Calculated properties

- Sn₂Sb₂Te₅ (P-1): MS2 density of states within about 0.4 eV of the Fermi energy 0.266 states/eV per atom
- Hf₅Ge₃ (P6₃/mcm), (10-10) in-plane biaxial strain of -1.5%: GGA-PBE density of states within about 0.4 eV of the Fermi energy 0.498 states/eV per atom, ΔE vs. the undeformed cell 7.527 meV per atom, average in-plane stress (σ_xx + σ_yy)/2 (tensile > 0) -4.133 GPa
- Ti3Nb3Al2C4 (P-3m1), -3% biaxial strain in the (10-10) plane: GGA-PBE density of states within about 0.4 eV of the Fermi energy 0.316 states/eV per atom, ΔE vs. the undeformed cell 32.07 meV per atom, average in-plane stress (σ_xx + σ_yy)/2 (tensile > 0) -13.18 GPa
- ordered Ta₀.₅Nb₀.₅Co₂ (P-6m2), (0001) in-plane biaxial strain of -1%: GGA-PBEsol density of states within about 0.4 eV of the Fermi energy 1.432 states/eV per atom, maximum atom-resolved spin moment 0.000 Bohr magnetons, average in-plane stress (σ_xx + σ_yy)/2 (tensile > 0) -5.083 GPa
- Ta2Mo4CN5 (P3m1): GGA-PBE density of states within about 0.4 eV of the Fermi energy 0.393 states/eV per atom
- TaIr₂WO₈ (Cmm2): GGA-PBEsol density of states within about 0.4 eV of the Fermi energy 0.301 states/eV per atom
- NbMo2TaS8 (P-6m2): LDA (VWN) (remark: doubtful) density of states within about 0.4 eV of the Fermi energy 0.343 states/eV per atom
- E-phase TiNiSi, (010) in-plane biaxial strain of -1.5%: r2SCAN meta-GGA density of states within about 0.4 eV of the Fermi energy 0.485 states/eV per atom, ΔE vs. the undeformed cell 5.954 meV per atom, average in-plane stress (σ_xx + σ_yy)/2 (tensile > 0) -4.894 GPa
- W3SnS5Se3 (P3m1), -4.5% uniaxial strain along [11-20]: r2SCAN+rVV10 density of states within about 0.4 eV of the Fermi energy 0.167 states/eV per atom
- TiVSi (R3m), at 6 GPa: GGA-PBEsol density of states within about 0.4 eV of the Fermi energy 0.915 states/eV per atom
- Ni2AuSn (Fm-3m): DFT-LDA density of states within about 0.4 eV of the Fermi energy 0.599 states/eV per atom
- Pt3In7 (Im-3m): GGA-PBEsol (remark: doubtful) density of states within about 0.4 eV of the Fermi energy 0.278 states/eV per atom